DFT results

formula; system; method; remark; result
W(110) (clean surface); "H2 adsorbed on a full inhibitor layer of CF3COOH (bound by CF3COOH → C2OF3* + O* + ½ H2; 3.4 per nm²), 1.48 nm² supercell, gas pressure 10 Pa"; transition-state theory on optB88-vdW//r²SCAN+rVV10; r2SCAN+rVV10 missed its lab check on layers' densities and losses; log10 θeq of the intact molecule at 250 °C, neglecting reactions -11.2
amorphous WO3 with 4.1 OH per nm² (a model of tungsten's native oxide), carrying the product of O-H* + MoCp2H2 → O-MoH2(C5H5)* + CpH; reaction MoH2(C5H5)* + H2 → MoH3(C5H5)* + H* (with that H on an atom that held the fragment), lateral cell area: 1.46 nm²; HSE06-D3(BJ)//r²SCAN+rVV10; "not checked against measurements; a higher saddle may lie on the way; an unconfirmed saddle; its electronic state is in doubt; one patch of a glass that a learned potential made"; "activation energy Ea referenced to the adsorbed state 0.80 eV; apparent activation energy relative to the separated reactants 0.66 eV"
TiN (100), bare; "reaction Hf(MeCp)2Me2 → C14H19Hf* + H* (by C-H scission, on the surface's metal atoms; Hf(MeCp)2Me2 = dimethylbis(methylcyclopentadienyl)hafnium), lateral cell area: 1.78 nm²"; optB88-vdW//r²SCAN+rVV10; "not checked against measurements; other bonds change too"; adsorbed-product state energy with respect to the isolated reactants (with annealing of the surface) -0.86 eV
amorphous HfO2 with 6.7 OH per nm²; "reaction C6H15Si* + H2O → C6H16OSi + H* at a full inhibitor layer of butyl(dimethylamino)dimethylsilane (bound by SiMe2(nBu)(NMe2) + H* → SiC6H15* + C2H7N; 2.5 per nm²), 1.19 nm² cell"; r²SCAN+rVV10; "this method missed its lab check on layers' densities and losses; one patch of a glass that a learned potential made; the saddle may be that of another motion"; "activation energy Ea referenced to the adsorbed state 1.24 eV; apparent activation energy relative to the separated reactants 0.16 eV"
Cu(111) (clean surface); reaction Si(NCO)4 → Si(NCO)3* + NCO*, lateral cell area: 0.88 nm²; r²SCAN+rVV10; an unconfirmed saddle; "Bader net atomic charge of the reacting Cu at the saddle point -0.09 e; Bader net atomic charge of the reacting Si at the saddle point 3.04 e; Bader net atomic charge of the reacting N at the saddle point -1.69 e"
Rh(111) (clean surface); reaction Hf(NMe2)4 → Hf(NMe2)3* + NMe2* (Hf(NMe2)4 = tetrakis(dimethylamido)hafnium), lateral cell area: 0.99 nm²; r²SCAN+rVV10; "not checked against measurements; r2SCAN+rVV10's magnetism here may be an artefact"; reaction energy with the products still adsorbed, referenced to the separated reactants -3.33 eV
amorphous SiO2 with 4.1 OH per nm²; "reaction O-[C3H9Si]* + Mo(MeCp)(CO)2(NO) → O-Mo(CO)2(NO)* + [C3H9Si]MeCp (Mo(MeCp)(CO)2(NO) = dicarbonyl(methylcyclopentadienyl)(nitrosyl)molybdenum) at a full inhibitor layer of (dimethylamino)trimethylsilane (bound by SiMe3(NMe2) + H* → SiC3H9* + C2H7N; 2.8 per nm²), less one molecule per cell,, 1.45 nm² cell"; ωB97M-V//r²SCAN+rVV10; "not checked against measurements; a higher saddle may lie on the way; an unconfirmed saddle; one patch of a glass that a learned potential made; the slab has a lower form"; "apparent activation energy relative to the separated reactants 2.91 eV; activation energy Ea referenced to the adsorbed state 3.70 eV"
Mo(110) (clean surface); "reaction [C4H9S]* + Ta(NtBu)(NMe2)3 → NMe2* + [C4H9S]Ta(NtBu)(NMe2)2 (Ta(NtBu)(NMe2)3 = (tert-butylimido)tris(dimethylamido)tantalum) at a full inhibitor layer of butanethiol (bound by BuSH → C4H9S* + ½ H2; 5.9 per nm²), less one molecule per cell,, lateral cell area: 1.54 nm²"; rev-vdW-DF2//r²SCAN+rVV10; "not checked against measurements; a structure isn't fully relaxed; a surface atom is drawn up, over an unknown barrier; from a constrained structure, not a true saddle; its electronic state is in doubt"; activation energy Ea referenced to the adsorbed state 6.82 eV
bare cubic TaN(100), distorted; "reaction HfCl4 → HfCl3* + Cl* at a full inhibitor layer of acetic acid (bound by AcOH → C2H3O2* + ½ H2; 5.2 per nm²), 1.54 nm² cell, gas at 10 Pa"; transition-state theory on rev-vdW-DF2//r²SCAN+rVV10; "not checked against measurements; its electronic state is in doubt; the ideal slab's distortion is peculiar to this cell; the product can fall back, so it assumes a further step that takes 1 s; with estimated vibrations"; "log10(r_net / s⁻¹) per site at 150 °C, competing reactions neglected -34.9; log10(r_net / s⁻¹) per site at 250 °C, competing reactions neglected -30.9; log10(r_net / s⁻¹) per site at 350 °C, competing reactions neglected -28.2"
bare Pt(111); "tricarbonyl(trimethylenemethane)ruthenium adsorbed on a full inhibitor layer of 3-hexyne (bound by hexyne → C6H9* + ½ H2; 3.0 per nm²), less one molecule per cell,, 1.67 nm² cell, gas at 10 Pa"; transition-state theory on r²SCAN+rVV10; "not checked against measurements; it binds more strongly between the inhibitors; rates may be too high at low temperature; with estimated vibrations"; log10 θeq of the intact molecule at 250 °C, neglecting reactions -8.2
bare NiSi(010) slab cut from the Pnma cell with b as its shortest edge; "MoO2Cl2 adsorbed on a full inhibitor layer of (dimethylamino)trimethylsilane (bound by SiMe3(NMe2) → SiC5H14N* + ½ H2; 0.9 per nm²), lateral cell area: 1.13 nm²"; optB88-vdW//r²SCAN+rVV10; "not checked against measurements; includes a rearrangement of the surface; the slab has a lower form"; adsorption energy for molecular (undissociated) adsorption, negative if favorable -2.40 eV
hydroxylated monoclinic ZrO2(-111), with 4.5 bridging OH per nm², carrying the product of Ru(chd)(CO)3 → Ru(chd)(CO)2* + CO; reaction Ru(chd)(CO)2* + H2 → Ru(chd)(CO)(H2)* + CO, 1.33 nm² supercell, gas pressure 10 Pa; transition-state theory on r²SCAN+rVV10; not checked against measurements; "log10(ν / s⁻¹) of the reaction out of the adsorbed state at 250 °C 12.4; decadic logarithm of the rate coefficient in s⁻¹ for reaction out of the adsorbed state at 250 °C -1.1"
MoO2(acac)2-exposed amorphous Ta2O5 (4.7 OH·nm⁻²) carrying O-MoO2(acac)* from reaction with O-H*, with Hacac released; reaction MoO2(acac)* + H2 → MoHO(OH)(acac)*, 1.27 nm² supercell, gas pressure 10 Pa; transition-state theory on ωB97M-V//r²SCAN+rVV10; "not checked against measurements; one patch of a glass that a learned potential made; the precursor's own reaction is doubtful; the product can fall back, so it assumes a further step that takes 1 s; the reference surface relaxed to a lower form; the slab has a lower form; with estimated vibrations"; "log10(r_net / s⁻¹) per site at 150 °C, competing reactions neglected -19.8; log10(r_net / s⁻¹) per site at 250 °C, competing reactions neglected -18.2; log10(r_net / s⁻¹) per site at 350 °C, competing reactions neglected -17.1; log10(r_net / s⁻¹) per site at 450 °C, competing reactions neglected -16.3"
(0001)-oriented 4H-SiC whose topmost Si atoms each carry one chemisorbed H; reaction Ru(PhEt)(Et-chd) → Ru(PhEt)* + Et-chd (Ru(PhEt)(Et-chd) = (1-ethyl-1,4-cyclohexadiene)(ethylbenzene)ruthenium), lateral cell area: 0.98 nm²; HSE06-D3(BJ)//r²SCAN+rVV10; "not checked against measurements; on the hexagonally stacked one of this polytype's two terraces"; "reaction energy with the products still adsorbed, referenced to the separated reactants -0.27 eV; energy of the separated products relative to the separated reactants 0.30 eV; by-product desorption energy 0.57 eV"
Ru(0001) (clean surface); "tris(acetylacetonato)ruthenium adsorbed on a full inhibitor layer of butanethiol (bound by BuSH → C4H9S* + ½ H2; 5.7 per nm²), 1.57 nm² supercell, gas pressure 10 Pa"; transition-state theory on rev-vdW-DF2//r²SCAN+rVV10; "not checked against measurements; with estimated vibrations"; log10 θeq of the intact molecule at 250 °C, neglecting reactions -9.9
(NH2 + H)/Si(100)-(2×1) (1 NH2 and 1 H per dimer, all NH2 on the same side of the row); reaction N-H* + MoCl5 → N-MoCl4* + HCl, lateral cell area: 1.18 nm²; rev-vdW-DF2//r²SCAN+rVV10; "not checked against measurements; other bonds change too"; energy of the separated products relative to the separated reactants -0.53 eV
hydroxylated hexagonal La2O3(0001) (10.0 OH/nm²); "reaction [C4H9S]* + MoCl5 → Cl* + [C4H9S]MoCl4 at a full inhibitor layer of butanethiol (bound by BuSH + OH* → C4H9S* + H2O; 5.8 per nm²), 1.20 nm² supercell, gas pressure 10 Pa"; transition-state theory on r²SCAN+rVV10; "not checked against measurements; a higher saddle may lie on the way; an unconfirmed saddle; other bonds change too; the slab has a lower form; the surface has many forms, and lower ones may exist; with estimated vibrations"; log10 of the rate constant of the reverse reaction in s⁻¹ at 400 °C -16.3
NiAl (110), bare; reaction Hf(MeCp)2Me(OMe) → Hf(MeCp)2Me* + OMe* (Hf(MeCp)2Me(OMe) = methoxo(methyl)bis(methylcyclopentadienyl)hafnium), lateral cell area: 0.92 nm²; r²SCAN+rVV10; "this method missed its lab check on barriers; a lower path may exist; crowded by its periodic images"; "activation energy Ea referenced to the adsorbed state 1.26 eV; apparent activation energy relative to the separated reactants 0.09 eV"
product state of O-H* + CoCp(CO)2 → O-Co(CO)2* + CpH on a-Al2O3 at 7.2 OH nm⁻²; H2 adsorbed, 1.11 nm² supercell, gas pressure 10 Pa; transition-state theory on HSE06-D3(BJ)//r²SCAN+rVV10; "not checked against measurements; one patch of a glass that a learned potential made; the slab has a lower form"; log10 θeq of the intact molecule at 250 °C, neglecting reactions -7.9
2×1-reconstructed Ge(100) with both atoms of each dimer terminated by one H apiece; reaction Ge-H* + PH2(tBu) → Ge-tBu* + PH3 (PH2(tBu) = (tert-butyl)phosphine), 1.28 nm² supercell, gas pressure 10 Pa; transition-state theory on HSE06-D3(BJ)//r²SCAN+rVV10; "r2SCAN+rVV10 missed its lab check on sticking probabilities; from a constrained structure, not a true saddle; with estimated vibrations"; decadic logarithm of the rate coefficient in s⁻¹ for reaction out of the adsorbed state at 250 °C -8.0
amorphous MoO3 with 4.1 OH per nm² (a model of molybdenum's native oxide); "reaction [C4H9O3P]H* + Ru(EtCp)2 → [C4H9O3P]Ru(EtCp)* + EtCpH (Ru(EtCp)2 = bis(ethylcyclopentadienyl)ruthenium) at a full inhibitor layer of butylphosphonic acid (bound by BuPO3H2 + OH* → PC4H10O3* + H2O; 3.4 per nm²), 1.46 nm² cell, gas at 10 Pa"; transition-state theory on optB88-vdW//r²SCAN+rVV10; "not checked against measurements; a structure isn't fully relaxed; its electronic state is in doubt; may be too low, as electrons probably enter the slab's coarsely sampled conduction band; one patch of a glass that a learned potential made; the product can fall back, so it assumes a further step that takes 1 s; with estimated vibrations"; "log10(r_net / s⁻¹) per site at 150 °C, competing reactions neglected -17.3; log10(r_net / s⁻¹) per site at 250 °C, competing reactions neglected -13.9; log10(r_net / s⁻¹) per site at 350 °C, competing reactions neglected -11.4"
Co native oxide surface model: wurtzite CoO(0001), 5.7 OH/nm², all bridging; "reaction C4H9S* + H2 → BuSH + H* at a full inhibitor layer of butanethiol (bound by BuSH + OH* → C4H9S* + H2O; 5.7 per nm²), 1.40 nm² supercell, gas pressure 10 Pa"; transition-state theory on r²SCAN+rVV10; "this method missed its lab check on layers' densities and losses; a higher saddle may lie on the way; an unconfirmed saddle; the reference surface relaxed to a lower form; the surface rearranged as it relaxed"; log10 of the reaction probability at 250 °C -14.8